DFT results

GGA-PBEsol predicts that a neutral Rh vacancy (next to 3 Ga and 6 U) in URhGa (space group P-62m) (27-atom cell) has an avg. 1NN radial relaxation around the defect (+ outward, − inward) of -0.199 angstrom and a maximum host-atom displacement of 0.703 angstrom. GGA-PBEsol predicts that a neutral P vacancy (site 3 of 8) in In3GaP4 (space group R3m) (48-atom cell) has an avg. 1NN radial relaxation around the defect (+ outward, − inward) of -0.328 angstrom and a maximum host-atom displacement of 0.372 angstrom. r²SCAN gives a neutral zinc vacancy (site 2 of 3) in La₂Pd₃Zn₄Al (space group P-4m2, #115) (30-atom cell) an avg. 1NN radial relaxation around the defect (+ outward, − inward) of -0.057 angstrom and a maximum host-atom displacement of 0.140 angstrom. r²SCAN predicts that a neutral rubidium vacancy in B2 rubidium hydride (32-atom cell) has an avg. 1NN radial relaxation around the defect (+ outward, − inward) of 0.146 angstrom and a maximum host-atom displacement of 0.305 angstrom. r²SCAN predicts that a neutral selenium vacancy (next to 3 Ba, 1 Ca and 2 Sr) in Ba₂SrCaSe₄ (space group P2/m, #10) (32-atom cell) has an avg. 1NN radial relaxation around the defect (+ outward, − inward) of 0.043 angstrom and a maximum host-atom displacement of 0.143 angstrom. r²SCAN predicts that a neutral calcium vacancy (20-fold site) in Ca₃Ag₂Zn₇ (space group C2/m, #12) (36-atom cell) has an avg. 1NN radial relaxation around the defect (+ outward, − inward) of -0.024 angstrom and a maximum host-atom displacement of 0.251 angstrom. r²SCAN predicts that a neutral nitrogen vacancy in Ti₆CN₂O₃ (space group P-1, #2) (36-atom cell) has an avg. 1NN radial relaxation around the defect (+ outward, − inward) of -0.018 angstrom and a maximum host-atom displacement of 0.102 angstrom. r²SCAN predicts that a neutral barium vacancy in BaYAgS₂Se (space group Cmcm, #63) (36-atom cell) has an avg. 1NN radial relaxation around the defect (+ outward, − inward) of 0.053 angstrom and a maximum host-atom displacement of 0.153 angstrom. r²SCAN predicts that a neutral calcium vacancy (site 1 of 2) in Ca₃Pd₂As₄ (space group C2/m, #12) (36-atom cell) has an avg. 1NN radial relaxation around the defect (+ outward, − inward) of -0.019 angstrom and a maximum host-atom displacement of 0.122 angstrom. r²SCAN predicts that a neutral zinc vacancy (4-fold site) in Sr₂Zn₃O₅ (space group Immm, #71) (50-atom cell) has an avg. 1NN radial relaxation around the defect (+ outward, − inward) of 0.208 angstrom and a maximum host-atom displacement of 0.302 angstrom. r²SCAN gives a neutral yttrium antisite on the silver site in YPdAuAg (space group I-4m2, #119) (32-atom cell) an avg. 1NN radial relaxation around the defect (+ outward, − inward) of 0.038 angstrom and a maximum host-atom displacement of 0.135 angstrom. r²SCAN gives a neutral scandium vacancy (site 4 of 4) in Sc₄InAl₂N₇ (space group Cm, #8) (42-atom cell) an avg. 1NN radial relaxation around the defect (+ outward, − inward) of 0.131 angstrom and a maximum host-atom displacement of 0.221 angstrom. r²SCAN gives a neutral molybdenum vacancy in Ta₃W₃Mo (space group Cm, #8) (28-atom cell) (remark: doubtful: the result may have an error that comes from the set-up or the analysis) an avg. 1NN radial relaxation around the defect (+ outward, − inward) of -0.025 angstrom. r²SCAN predicts that a neutral palladium vacancy (next to 5 Au, 4 Pd and 3 Sc) in Sc₂Pd₅Au₅ (space group C2/m, #12) (36-atom cell) has an avg. 1NN radial relaxation around the defect (+ outward, − inward) of -0.035 angstrom and a maximum host-atom displacement of 0.105 angstrom. r²SCAN predicts that a neutral indium vacancy (site 2 of 7) in In₇P₅Sb₂ (space group R3m, #160) (42-atom cell) has an avg. 1NN radial relaxation around the defect (+ outward, − inward) of -0.082 angstrom and a maximum host-atom displacement of 0.276 angstrom. r²SCAN predicts that a neutral gallium vacancy in CaYIr₂Ga (space group C2, #5) (35-atom cell) has an avg. 1NN radial relaxation around the defect (+ outward, − inward) of 0.194 angstrom and a maximum host-atom displacement of 0.202 angstrom.